crystal, space group, system, functional, remark, result
CuAu-type GaInAs2, -, "Pt replacing Ga (Pt(Ga)), atomically ordered alloy, global-minimum geometry for each charge state q", r2SCAN, not checked against measurements, "relaxation volume at charge -1, Fermi level at the top of the valence band -2.6 Å³; relaxation volume for q = -1, EF at the CBM -18.0 Å³; rate of change of the formation energy with equibiaxial tensile strain in (001), charge -1, Fermi level at the top of the valence band -83 meV/%; change in formation energy per unit tensile strain under uniaxial stress along [100] of the tetragonal cell, charge state -1, Fermi level at the valence band maximum -41 meV/%"
CH3CH(CH3)OH* on dmpd-precovered Ru(0001) (1.3 dmpd/nm²), -, "1.59 nm² cell, dmpd: 2,4-dimethylpentadienyl", RPBE//rev-vdW-DF2, the same calculation in rev-vdW-DF2 missed its lab check on clean surfaces, E_ads (negative if bound) 0.16 eV
4H-SiC, P63mc, "S on C's site next to S on C's site, 4H polytype, charge +1, Cs symmetry, atom: the defect's S, with 4 Si as neighbours", PBEsol at r2SCAN's lattice, -, "ωE (stiffest axis, all other atoms clamped) 410 cm^-1"
the reaction H2O2* → 2 OH* on Rh(111) precovered with 3.0 CH2CHCH2 per nm², -, 1.01 nm² cell, optB88-vdW//rev-vdW-DF2, the same calculation in rev-vdW-DF2 missed its lab check on clean surfaces' barriers; the clean surface's value is doubtful, "change in apparent activation energy relative to the clean surface, both measured from the gas phase 0.01 eV"
GaAl7N8, Cm, "Re on Ga's site, an ordered alloy", r2SCAN, -, Bader charge of the Re atom in charge state -2 0.24 e
cubic CoSi2, No. 225, "Fe replacing Si (Fe(Si)), element-rich limits at μi = μi(pure element) or where a vacancy formation energy reaches zero, other compounds neglected", RPBE on r2SCAN geometries, not checked against measurements, dissolution energy of Fe from bulk Fe (Co-rich) 0.20 eV; dissolution energy of Fe from bulk Fe (Si-rich) 0.82 eV
Si, -, "complex of Ni in an interstitial position and Se at a substitutional site (Ni(i)–Se(Si)), charge +1, spin 1/2, about Cs symmetry, nucleus: Ni with 5 Si at 2.31 to 2.41 Å and 1 Se at 2.43 Å, part of the defect, 4.6 Å from the atom with the most spin", HSE06, transition-metal guests' couplings missed their lab check; probably depends on the cell's size, ⁶¹Ni isotropic hyperfine coupling constant a_iso -158 MHz; axial nickel-61 hyperfine coupling constant b (convention A∥ = a + 2b) 3.52 MHz
the gas-phase protolysis Ru(Me-amd)2(CO)2 + HCOOH → Ru(Me-amd)(HCOO)(CO)2 + HMe-amd, -, "HMe-amd: N,N'-dimethylacetamidine, Me-amd: N,N'-dimethylacetamidinate", PW6B95-D3(BJ)//ωB97X-D3(BJ), the same calculation in ωB97M-V missed its lab check on activation energies, activation enthalpy ΔH‡ at 298 K for the singlet pathway from isolated reactants 12.5 kJ mol⁻¹
"slab model of the monoclinic Hf0.5Zr0.5O2 (-111) surface (P21/c, free-standing, 6 cation layers)", -, "Hf and Zr in alternate planes, with 2 H2O taken up on each face, doped with 2 Gd for Hf and 1 O vacancy per 44 Å² cell, dopants in the middle layers", r2SCAN+rVV10, not checked against measurements, energy to dissolve cubic bixbyite Gd2O3 in the host and precipitate monoclinic HfO2 0.728 eV per Gd
(101) surface of α-cristobalite SiO2 with a single-silanol density of 4.9 nm⁻², -, "C atom (in C3H9NSi; bonded to 3 H and N; one of 2 alike) of the adsorbed product of the step O-SiMe2(NMe2)* + H → O-SiMe(NMe2)* + CH4 (earlier: SiMe2(NMe2)2 binds at O-H and loses NMe2 as HNMe2), at a coverage of 0.61/nm²", r2SCAN ΔSCF on r2SCAN+rVV10 geometries, not checked against measurements; the product may have lower forms, ΔBE(C 1s) relative to C bonded to 3 H and 1 N in Me2Si(NMe2)2(g) 0.17 eV
adlayer of MeCp on Al-terminated D023-ZrAl3(110), -, surface cell area 2.45 nm², optB88-vdW//rev-vdW-DF2, not checked against measurements, "mean reaction energy per adsorbate for forming the adlayer from CH4(g) and H2(g), at 0.4 nm⁻² 5.22 eV; mean reaction energy per adsorbate for forming the adlayer from CH4(g) and H2(g), at 0.8 nm⁻² 5.25 eV; mean reaction energy per adsorbate for forming the adlayer from CH4(g) and H2(g), at 1.2 nm⁻² 5.23 eV; mean reaction energy per adsorbate for forming the adlayer from CH4(g) and H2(g), at 1.6 nm⁻² 5.23 eV; mean reaction energy per adsorbate for forming the adlayer from CH4(g) and H2(g), at 2.0 nm⁻² 5.24 eV; mean reaction energy per adsorbate for forming the adlayer from CH4(g) and H2(g), at 2.4 nm⁻² 5.29 eV"
hydroxyl-covered (0001) face of alpha-Al2O3 with 15.3 bridged OH groups/nm², -, "band of the O-H stretch of OH bonded to two Al (the lower in wavenumber of 2 such; one mode per cell) at the reacting site before the step Ru(chd)(CO)3 → Ru(chd)(CO)2* + CO (chd = 1,3-cyclohexadiene), cell area 1.4 nm²", PBEsol, such values missed their lab check in r2SCAN+rVV10, band position (harmonic approximation) 3674 cm^-1